DFT results

Task: estimate the HSE06@PBE result for BPO4 [P1] (-2% biaxial strain in the (001) plane).
Answer: calculated band gap 7.7 eV